DFT results

Calculations on LiSr₅GdMg₅O₁₂ (#4) with r²SCAN yield a density of 4.87 g/cm^3, a formation energy ΔE_cp relative to the most competing phases of 87 meV atom⁻¹ and an E_coh of 5.29 eV/atom. With vdW-DF-cx, we obtain for Sr₂NdN₂Cl (#164) a density of 5.23 g/cm^3 and a formation energy ΔE_cp relative to the most competing phases of 26 meV atom⁻¹. With r²SCAN, we obtain for Fe₃AlB₄ (#47) a density of 5.81 g/cm^3, a formation energy ΔE_cp relative to the most competing phases of 86 meV atom⁻¹, an E_coh of 5.47 eV/atom and a DOS(E_F) of 0.31 per eV per atom. Calculations on Hf₁₂TlPbGe₄C₆ (#174) with r²SCAN yield a density of 12.22 g/cm^3, a formation energy ΔE_cp relative to the most competing phases of 55 meV atom⁻¹, an E_coh of 6.76 eV/atom and a DOS(E_F) of 0.29 per eV per atom. Calculations on BeB₂C₂ (#122) with r²SCAN yield a density of 2.90 g/cm^3 and an E_coh of 6.29 eV/atom. With r²SCAN, we obtain for Ti₂Ni₄Pd₅Al (#123) a density of 9.35 g/cm^3, a formation energy ΔE_cp relative to the most competing phases of 48 meV atom⁻¹, an E_coh of 4.87 eV/atom and a DOS(E_F) of 0.35 per eV per atom. With r²SCAN, we obtain for Ba₃ZnOs₂O₉ (#164) a density of 8.41 g/cm^3, a formation energy ΔE_cp relative to the most competing phases of -40 meV atom⁻¹ and an E_coh of 5.43 eV/atom. Calculations on KBiO2 (C2/c) with r²SCAN yield a density of 6.08 g/cm^3, a formation energy ΔE_cp relative to the most competing phases of -42 meV atom⁻¹ and an E_coh of 3.70 eV/atom. Calculations on B₁₇PN₁₈ (#187) with HSE06+D3 yield a density of 2.14 g/cm^3 and a formation energy ΔE_cp relative to the most competing phases of 74 meV atom⁻¹. With LAK, we obtain for Be2GaSi2N5 (Cc) a density of 3.94 g/cm^3. Calculations on NiRh₂O₆ (#136) with r²SCAN yield a density of 6.71 g/cm^3, an E_coh of 4.52 eV/atom and a DOS(E_F) of 0.49 per eV per atom. With r²SCAN, we obtain for Mn4AlBi4 (I4/m) a density of 8.52 g/cm^3, an E_coh of 2.86 eV/atom and a DOS(E_F) of 0.28 per eV per atom. Calculations on Cu3Zn2Al3 (R-3m) with r²SCAN yield a density of 5.60 g/cm^3, a formation energy ΔE_cp relative to the most competing phases of 74 meV atom⁻¹, an E_coh of 3.29 eV/atom and a DOS(E_F) of 0.26 per eV per atom. With r²SCAN+rVV10, we obtain for La₂Hf (#139) a density of 8.29 g/cm^3, a formation energy ΔE_cp relative to the most competing phases of 199 meV atom⁻¹, an E_coh of 4.85 eV/atom and a DOS(E_F) of 1.20 per eV per atom. Calculations on tetragonal LaBiOS₂ with r²SCAN+rVV10 yield a density of 6.26 g/cm^3, a formation energy ΔE_cp relative to the most competing phases of -5 meV atom⁻¹ and an E_coh of 5.12 eV/atom. With r²SCAN, we obtain for Ti₄VN₅ (#71) a density of 5.51 g/cm^3, a formation energy ΔE_cp relative to the most competing phases of 11 meV atom⁻¹, an E_coh of 6.55 eV/atom and a DOS(E_F) of 0.37 per eV per atom. With r²SCAN, we obtain for barium hexafluorogermanate (#166) a density of 4.86 g/cm^3, a formation energy ΔE_cp relative to the most competing phases of -123 meV atom⁻¹ and an E_coh of 4.77 eV/atom. When it is measured, the density is 4.56 g/cm³. With r²SCAN, we obtain for Ba5Hf12N18 (P-31m) a density of 10.10 g/cm^3, a formation energy ΔE_cp relative to the most competing phases of 21 meV atom⁻¹, an E_coh of 6.63 eV/atom and a DOS(E_F) of 0.11 per eV per atom. Calculations on CuBe₄AlO₆ (#194) with r²SCAN+U yield a density of 3.94 g/cm^3 and a formation energy ΔE_cp relative to the most competing phases of 6 meV atom⁻¹. Calculations on Tm₃Ni₆Cu₂ (#229) with r²SCAN yield a density of 10.10 g/cm^3, a formation energy ΔE_cp relative to the most competing phases of 21 meV atom⁻¹ and a DOS(E_F) of 0.31 per eV per atom. Calculations on CsNi3Sc12Ge3Te12 (P-62m) with r²SCAN yield a density of 4.94 g/cm^3, a formation energy ΔE_cp relative to the most competing phases of 11 meV atom⁻¹, an E_coh of 4.55 eV/atom and a DOS(E_F) of 0.31 per eV per atom. With r²SCAN+D4, we obtain for Ga4Sb3Se4 (P312) a density of 4.89 g/cm^3 and a formation energy ΔE_cp relative to the most competing phases of 47 meV atom⁻¹. Calculations on CsY₄TaO₉ (#11) with r²SCAN+rVV10 yield a density of 6.16 g/cm^3 and an E_coh of 7.02 eV/atom. With r²SCAN, we obtain for RhNbO₄ (#109) a density of 6.41 g/cm^3, a formation energy ΔE_cp relative to the most competing phases of 12 meV atom⁻¹ and an E_coh of 5.94 eV/atom. With r²SCAN+rVV10, we obtain for KAg (#225) a density of 3.10 g/cm^3 and an E_coh of 1.75 eV/atom. Calculations on MgSb₈ (#148) with r²SCAN+rVV10 yield a density of 6.44 g/cm^3, a formation energy ΔE_cp relative to the most competing phases of 99 meV atom⁻¹, an E_coh of 2.68 eV/atom and a DOS(E_F) of 0.35 per eV per atom. Calculations on WSeS (P-3m1) with r²SCAN+rVV10 yield a density of 8.42 g/cm^3, a formation energy ΔE_cp relative to the most competing phases of 11 meV atom⁻¹ and an E_coh of 5.46 eV/atom. Calculations on La₃CSb (#65) with r²SCAN yield a density of 6.51 g/cm^3, an E_coh of 5.11 eV/atom and a DOS(E_F) of 0.675 per eV per atom. Calculations on Li₂VF₆ (#12) with r²SCAN yield a density of 3.07 g/cm^3, a formation energy ΔE_cp relative to the most competing phases of 22 meV atom⁻¹ and an E_coh of 4.64 eV/atom. Calculations on UNbB2 (Cmcm) (no spin) with r²SCAN yield a density of 10.82 g/cm^3, an E_coh of 6.35 eV/atom and a DOS(E_F) of 1.633 per eV per atom. With r²SCAN, we obtain for beta-calcium chromite a density of 4.84 g/cm^3, a formation energy ΔE_cp relative to the most competing phases of -67 meV atom⁻¹ and an E_coh of 5.64 eV/atom. When it is measured, the density is 4.87 g/cm³ (β). With r²SCAN, we obtain for MgW₆O₁₂ (#148) a density of 9.66 g/cm^3 and an E_coh of 6.51 eV/atom.